Calculated properties

| Crystal | Space group | System | Method | Closest palladium–selenium distance, charge state +1 [Å] | off-center distance of the Pd dopant, charge state +1 [Å] | Closest palladium–selenium distance, charge state 0 [Å] | off-center distance of the Pd dopant, charge state 0 [Å] | Closest palladium–selenium distance, charge state -1 [Å] | off-center distance of the Pd dopant, charge state -1 [Å] |
|---|---|---|---|---|---|---|---|---|---|
| ordered Mg0.125Zn0.875Se | F-43m | Pd on the Zn site (PdZn), atomically ordered alloy, substitution at the 4b Wyckoff site, 4 neighbouring Se atoms, average site–Se distance 2.47 Å | DD-RSH-CAM | 2.48 | 0.04 | 2.48 | 0.10 | 2.51 | 0.04 |